compound, space group, case, theory, remark, result, observed
GeCr2VSe6, R3, -, MACE-MPA-0 (machine-learned potential), -, cell volume per atom 21 Å3/atom, -
tetragonal lithium tetraiodogallate (LiGaI₄), "I4̄, tetragonal", "mercury atom occupying a gallium lattice site (Hg_Ga), 1 in 5", r2SCAN, -, calculated max. energy gap near E_F 2.655 eV; calculated energy gap between occupied and unoccupied states 0.125 eV, -
chalcopyrite ZnSnAs2, I-42d, "Pd substituting for Zn, 1 in 8", r²SCAN+rVV10, doubtful, substitution energy 1.1 eV, -
rhombohedral bismuth(III) bromide (BiBr₃), "R3̄, rhombohedral", -, PET-OMAD-S+D3(BJ) (machine-learned potential), -, modulus of rigidity (Hill average) 7.02 GPa; Young's modulus (Voigt–Reuss–Hill average) 18.01 GPa; single-crystal elastic constant C11 24.78 GPa; single-crystal elastic constant C12 10.79 GPa; single-crystal elastic constant C13 7.82 GPa; single-crystal elastic constant C33 22.18 GPa, -
hexagonal Nb₃VS₆, "P6₃22, hexagonal", -, r2SCAN, -, density of states N(E) averaged over approximately E_F ± 0.4 eV 0.121 states/eV per atom; spin polarization ratio near the Fermi energy 74.75 %; largest single-site spin moment (m_max) 1.916 μB, -
TiSiGe, P2/c, "(001) surface, 4.2 Å film", r2SCAN, -, WF 3.9 eV, -
trigonal Mg₂HfPt₃, "P3̄m1, trigonal", "(101̄0) slab, 11.8 Å film", PBEsol, -, WF 3.9 eV, -
rhombohedral CaNi₄O₈, "R3̄m, rhombohedral", "sulfur atom occupying a nickel lattice site (S_Ni) (site 1 of 2), 1 in 8", r2SCAN, -, density of states N(E) averaged over approximately E_F ± 0.4 eV 0.283 states/eV per atom; spin polarization ratio near the Fermi energy 25.11 %; total spin magnetic moment of the cell 5.678 μB; largest single-site spin moment (m_max) 1.700 μB, -
Co2C, Pnnm, "(001) surface, 7.1 Å film", PBEsol, -, surface energy 3.0 J/m^2, -
monoclinic VCr₂Co₃Rh₂, "C2/m, monoclinic", -, SOGGA11, doubtful: it includes the strain energy of another functional's geometry, ΔE_f 0.0 eV atom⁻¹, -
tetragonal SrPt₂GaAl, "I4̄m2, tetragonal", "copper atom occupying a platinum lattice site (Cu_Pt), 1 in 10", TM, doubtful: it includes the strain energy of another functional's geometry, substitution energy 1.5 eV, -
orthorhombic magnesium orthogermanate (Mg₂GeO₄), "Pbam, orthorhombic", "(110) slab, 8.9 Å film", MS-PBEl, -, calculated lowest direct band-gap energy E_dir 2.022 eV, "Mg2GeO4 (spinel, Fd-3m): optical gap = 5.1 eV (film, spectroscopic ellipsometry)"